Simulation summary

Within DFT (r2SCAN), Ca7SiN6 (Pbcn) is found to have a closest Si–N contact distance of 1.77 Å and a closest Ca–N contact distance of 2.34 Å. Within DFT (r2SCAN), orthorhombic SnGa2O4 (Ama2) is found to have a bulk/shear modulus ratio of 2.51, a longitudinal sound velocity v_L of 4.25 km s⁻¹, a transverse speed of sound of 2.17 km s⁻¹, a mean sound velocity v_m of 2.43 km s⁻¹, a T_Debye of 294 K and a κ_min of 0.79 W/mK. Within r2SCAN shifted to the HSE06 gap, monoclinic TlPuO5As (C2/c) is found to have a RI (589 nm, ⊥ bc plane) of 1.92, a refractive index along the b axis at 589 nm of 1.98 and a refractive index n_c at 589 nm of 2.26. Rb2TlNpSe4 (P2/m) was studied in r2SCAN+rVV10, where its Fermi-level DOS projected onto Tl 6s orbitals (per eV per Tl atom) equals 0.38, its Fermi-level DOS projected onto Tl 6p orbitals (per eV per Tl atom) equals 0.012, its Fermi-level DOS projected onto Np 6d orbitals (per eV per Np atom) equals 0.19, its Fermi-level DOS projected onto Np 5f orbitals (per eV per Np atom) equals 0.51 and its Fermi-level DOS projected onto Se 4p orbitals (per eV per Se atom) equals 0.18. tetragonal AgLiO2 (P42/mmc) was studied in hybrid DFT (HSE06), where its theoretical band gap equals 2.12 eV. Measurements on CoAsS (cobaltite, Pca21) find a band gap of 0.75 eV (298 K). CoAsS (P213) was studied in hybrid DFT (HSE06), where its theoretical smallest direct gap equals 2.09 eV and its theoretical band gap with SOC equals 1.73 eV. AgTeCl (C2/m) was studied in r2SCAN+rVV10, where its closest Ag–Cl contact distance equals 2.54 Å and its shortest Te–Te bond length equals 2.70 Å. orthorhombic AuZr2O (Cmcm) was studied in DFT (r2SCAN), where its Im ε_inter at ħω = 0.5 eV equals 41, its Im ε_inter at ħω = 0.75 eV equals 36, its Im ε_inter at ħω = 1 eV equals 34, its Im ε_inter at ħω = 1.25 eV equals 34, its Im ε_inter at ħω = 1.5 eV equals 37 and its Im ε_inter at ħω = 2 eV equals 21.